Simulation summary

Calculations on an O atom (neighbours Zn at 1.96 Å (which has 4 O), Zn at 1.98 Å (4 O), In at 2.05 Å (4 O); 2.93 Å from the defect) at an O vacancy (charge +2; the missing O was bonded to 1 In and 2 Zn; nearest metals Zn at 1.9 Å, Zn at 2.3 Å, In at 2.4 Å, Zn at 3.3 Å and In at 3.3 Å) in amorphous InGaZnO4 quenched at 270 K/ps with r2SCAN ΔSCF (remark: not checked against measurements; a learned potential made the glass; without the cell's charged background, about 0.2 eV higher per unit of positive charge) yield a XPS chemical shift ΔE_b of the O 1s level relative to its mean in the defect-free film of -0.06 eV. Calculations on an O atom (bonded to H and C, and to Ru of the surface; donating an H bond to O) of intact adsorbed iPrOH on O-precovered Ru(0001) (0.25 ML, hcp sites, 2×2) (surface coverage 0.99 nm⁻²) with r2SCAN ΔSCF on r2SCAN+rVV10 geometries (remark: not checked against measurements) yield a core-level O 1s binding-energy shift (relative to O bonded to H and C in gaseous iPrOH, after adding the adsorbate-free surface's work function) of -0.34 eV, an initial-state part of the O 1s shift (relative to O bonded to H and C in gaseous iPrOH, after adding the adsorbate-free surface's work function) of 2.52 eV and a final-state (screening) part of the O 1s shift (relative to O bonded to H and C in gaseous iPrOH, after adding the adsorbate-free surface's work function) of -2.86 eV. With r2SCAN ΔSCF, we obtain for an O atom (of a hydroxyl; neighbours Zn at 1.99 Å (which has 4 O), In at 2.16 Å (6 O), Ga at 2.30 Å (5 O); H at 0.973 Å; 0.97 Å from the defect) at interstitial H (charge +1; as a hydroxyl; nearest metals Zn at 2.5 Å, In at 2.7 Å, Ga at 2.8 Å, Ga at 3.0 Å and In at 3.1 Å) in amorphous multicomponent oxide with In, Ga and Zn cations in a mole ratio of 3:1:2 (remark: a learned potential made the glass; the structure isn't a minimum in HSE06; without the cell's charged background, about 0.2 eV higher per unit of positive charge) a XPS chemical shift ΔE_b of the O 1s level relative to its mean in the defect-free film of 1.78 eV. Calculations on an O atom (bonded to 1 H at 0.99 Å, 1 Si at 1.67 Å and 1 Ti at 2.19 Å; bonded to the added H; 2.1 Å into the amorphous SiO2 from the electrode's outer plane) at interstitial H (2.3 Å into the amorphous SiO2 from the electrode's outer plane) in a stack of a-HfO2 and a-SiO2 between two TiN(001) electrodes (+1.7 O/nm²) with r2SCAN ΔSCF (remark: atoms' shifts narrowly missed their lab check; one small model of the interface; the shift's zero is unsure by a few tenths of an eV; includes this model's interface dipole) yield an O 1s core-level shift relative to the mean binding energy 3 to 5.5 Å from the metal in defect-free amorphous HfO2 of 1.88 eV. Calculations on an O atom (neighbours Zn at 1.94 Å (which has 3 O), Zn at 2.03 Å (4 O), Zn at 2.04 Å (4 O), In at 2.10 Å (5 O); 1.7 Å from the defect) at an O vacancy (charge +2; the missing O was bonded to 1 In and 3 Zn; nearest metals Zn at 2.0 Å, Zn at 2.2 Å, Zn at 2.5 Å, In at 2.6 Å and Zn at 3.4 Å) in In-Zn-O in the amorphous phase (In:Zn at. ratio 1:1) with LAK ΔSCF on r2SCAN geometries (remark: not checked against measurements; a learned potential made the glass; without the cell's charged background, about 0.2 eV higher per unit of positive charge) yield a XPS chemical shift ΔE_b of the O 1s level relative to its mean in the defect-free film of 1.25 eV. Calculations on an O atom (in H3O3Si; bonded to H and O; accepting an H bond from O, donating an H bond to O) of the adsorbed product of the step O-SiH3* + O3 → O-SiH2(OOOH)* (earlier: SiH3(NiPr2) binds at O-H and loses NiPr2 as HNiPr2) on SiO2(101) (α-cristobalite, single SiOH: 4.9 nm⁻²) (surface coverage 0.61 nm⁻²) with HSE06 ΔSCF on r2SCAN+rVV10 geometries (remark: not checked against measurements; the product may have lower forms; less sure, as electrons probably drifted into a level that the hole pulls down) yield an O 1s core-level shift (CLS) from O bonded to O in the free O3 molecule of -2.00 eV. With r2SCAN ΔSCF, we obtain for an Al-site vacancy complexed with a Ga atom occupying an Al lattice site (V(Al)–Ga(Al)) in alpha-Al2O3 (charge -3, atom: O with 2 Al at 1.76 to 1.83 Å and 1 Ga at 1.80 Å, 1.8 Å from the defect) (remark: such values missed their lab check) a ΔBE(O 1s) vs. defect-free bulk of -1.93 eV, an O 1s initial-state CLS vs. defect-free bulk of -1.91 eV and a final-state contribution to the O 1s core-level shift relative to the perfect crystal of -0.02 eV. With r2SCAN ΔSCF on HSE06 geometries, we obtain for an O atom (bonded to 2 Si at 1.61 to 1.64 Å with an angle of 152°; 2.0 Å from the defect's centre; 5.5 Å into the amorphous SiO2 from the interface) at a Si dangling bond (backed by three O) with added F (charge 0; 5.6 Å into the amorphous SiO2 from the interface) in a stack of nitrided SiO2 on (001) silicon (remark: atoms' shifts narrowly missed their lab check; one small model of the interface) an O 1s CLS vs. mean BE inside defect-free a-SiO2 of 0.32 eV.